## Ba4H4At3Cl (space group I4mm)
GGA-PBEsol results
CBM effective mass: 0.51 m_e